We ran PBEsol ΔSCF on r2SCAN+rVV10 geometries on a C atom (bonded to O and 2 C; one of 2 alike) of intact adsorbed acetylacetone (enol) on Mo(110), with half a layer of O in threefold hollows (2×1) (coverage 0.89 per nm²) (remark: not checked against measurements; at best metastable, as a reacted form is lower) and found that its core-level C 1s binding-energy shift (relative to C bonded to O and 2 C in gaseous Hacac, C-O 1.25 Å, C-C 1.43 to 1.50 Å, after adding the adsorbate-free surface's work function) is -1.72 eV.
When the etch step Br2(g) → Br (on 1 O) + Br (on 1 Zr) (Br2 breaking its Br-Br bond) on bare monoclinic ZrO2(-111) slab (simulation cell of 1.33 nm²) is calculated with rev-vdW-DF2//r2SCAN+rVV10 (remark: not checked against measurements), the initial-state adsorption energy Ead (negative for binding) is -0.82 eV and the E_rxn (product minus isolated reactants) is -0.49 eV.
We ran rev-vdW-DF2 on the reaction CoCp2* → Co(Cp)* + (Cp)* on Co/Si-terminated CoSi(100) precovered with 1.9 (Cp) per nm² (in-plane cell area 1.56 nm²) (remark: a lower path may have been missed; DFT didn't follow the whole path) and found that its Co–C distance in the transition state, breaking bond is 2.23 Å, its imaginary frequency of the transition state (magnitude, rigid slab) is 182 cm-1, its net charge on the adsorbate at the saddle point (Bader partitioning) is -0.48 e and its zero-point energy contribution to the forward activation barrier is -0.09 eV.
When cleavage through a sheet of Ga on Si sites in the (111) plane of CoSi2 (Fm-3m) (fluorite-type structure, 2.05 Ga per nm² or 1 per 4 primitive cells of the plane, neutral cell, cut between atomic planes 1.53 Å apart, with Si outermost on both sides) is calculated with RPBE on rescaled r2SCAN geometries (remark: not checked against measurements), the change in rigid work of separation per Ga atom relative to the pure crystal is -0.44 eV, the critical stress σc for rigid cleavage, estimated at the r²SCAN peak-stress opening is 23.4 GPa and the relative change in peak traction compared with the pure crystal, estimated at the r2SCAN peak opening is -7.0 %.
We ran DFT-r2SCAN on Os replacing Si (Os_Si) in 4H-SiC (4H polytype, charge 0, on the Si site with 4 C at 1.89 to 1.90 Å, atom: C with 3 Si at 1.88 Å and 1 Os at 1.99 Å, 2.0 Å from the defect) and found that its ground-state partial charge on carbon from Bader analysis is -2.22 e and its Bader charge difference Δq of C (defective minus pristine crystal) is 0.51 e.
We ran optB86b-vdW on r2SCAN geometries on vacancy-assisted Na migration in HfB2 (#191) (substitutional on the Hf site, paired with a Hf vacancy, chemical potentials limited by the elemental phases or spontaneous vacancy formation, competing compounds neglected) (remark: the same calculation in r2SCAN missed its lab check; may not be converged with the cell's size; diffusion in real samples may be far faster) and found that its Ea for diffusion, equilibrium cv, Hf-rich is 10.66 eV and its Ea for diffusion, equilibrium cv, B-rich is 7.54 eV.
We ran HSE06 ΔSCF on r2SCAN geometries on a Ga atom (with a share of the trapped electrons; neighbours O at 1.87, 1.93 and 1.97 Å; nearest metal Ga at 2.58 Å; 2.96 Å from the defect) at interstitial H (charge -1; as a hydroxyl; nearest metals Zn at 2.6 Å, Ga at 2.6 Å, Zn at 2.7 Å, Zn at 2.8 Å and Ga at 2.9 Å) in a-GaZnO (Ga:Zn = 1:1) (remark: not checked against measurements; a learned potential made the glass; metals trap two of the electrons; without the cell's charged background, about 0.2 eV higher per unit of positive charge) and found that its Ga 2p core-level binding energy shift relative to the Ga average in the defect-free film is -0.36 eV.
We ran r2SCAN+rVV10 on one adsorbed magnesium atom at a step with a triangular microfacet (B type) on the (0001) surface of ruthenium (remark: the slab's magnetism may be an artefact) and found that its adatom energy at the step bottom relative to the terrace is -0.434 eV.
When Ru(tmm)(CO)3 adsorbed on Al-terminated RuAl(100) precovered with 1.9 tmm per nm² (1.61 nm² cell, tmm: trimethylenemethane) is calculated with RPBE//rev-vdW-DF2 (remark: the same calculation in rev-vdW-DF2 missed its lab check on clean surfaces), the surface binding energy of the adsorbate, Eb (negative if bound) is 0.62 eV.
We ran LAK with a full core hole on r2SCAN geometries on an O atom (neighbours Ga at 1.88 Å (which has 4 O), Ga at 2.01 Å (5 O), In at 2.13 Å (5 O), In at 2.45 Å (5 O); 3.39 Å from the defect) at an O vacancy (charge 0; the missing O was bonded to 1 In, 1 Ga and 2 Zn; nearest metals In at 1.7 Å, Zn at 1.9 Å, Zn at 2.2 Å, Ga at 2.6 Å and In at 3.6 Å) in amorphous In-Ga-Zn oxide (In:Ga:Zn = 3:2:1) (1 eV broadening, energy scale calibrated to ZnO's measured peak) (remark: such values missed their lab check; a learned potential made the glass; includes a lasting rearrangement of the glass) and found that its rising-edge energy at 0.25 Mb in the O K-edge absorption spectrum is 532.45 eV, its center of gravity of the O K-edge absorption from 528 to 548 eV is 538.39 eV, its location of the 1st of 3 maxima in the O K-edge absorption cross-section is 534.1 eV, its O K-edge absorption peak energy (2nd of 3 peaks) is 537.7 eV and its O K-edge absorption peak energy (3rd of 3 peaks) is 546.8 eV.
We ran DFT-r2SCAN on a pair made of Y replacing Al and an Al vacancy (Y_Al–V_Al) in w-AlN (charge -3, atom: Y with 5 N at 2.08 to 2.48 Å, part of the defect) and found that its ground-state partial charge on yttrium from Bader analysis is 1.98 e.
When a shorted capacitor of tetragonal (P4mm) BaTiO3 (001) between VN(001) electrodes (16 cation planes thick, ending in TiO2 below and BaO above, rock-salt VN strained to fit the film, abrupt single-domain model, polarized toward the top interface) is calculated with r2SCAN+rVV10 (remark: not checked against measurements; carriers spilled into the film in r2SCAN+rVV10, so barriers and fields reflect a pinned band edge, not the interface), the out-of-plane polarization of the mid-film structure, evaluated at zero field is 34.8 μC cm⁻² and the mid-film electric displacement is 34.9 μC cm⁻².